First-principles data

When cubic CaVO3 (Pm-3m) is calculated with LDA+U, the volume is 10.5 Å³ per atom.
We ran r2SCAN on TiCo6Ge6 (P6/mmm) and found that its lattice constant a is 4.988 Å, its lattice constant c is 7.604 Å, its density is 8.487 g/cm³ and its mean distance to the nearest neighbour is 2.417 Å.
We ran AM05 on Ru2MoAl7Co (Cm) and found that its net moment is 0.14 μB per atom.
When zinc sulfide (Cmcm) is calculated with DD-RSH-CAM, the calculated band gap is 1.82 eV. In experiments on ZnS (zinc blende, F-43m), the band gap is 3.7 eV.
When RbK4AuAs2 (R-3m) is calculated with HSE06, the volume is 33.1 Å³ per atom.
We ran PBEsol on Pb5CdSe3S3 (P4/mmm) and found that its bulk modulus is 56 GPa.
We ran GW (G₀W₀@r²SCAN) on In3Ga4AlAs8 (Pm) and found that its calculated band gap is 0.76 eV.
We ran PBEsol on Sr2Mn2OSe2F2 (I4/mmm) (spins ferromagnetic) and found that its volume is 17.0 Å³ per atom.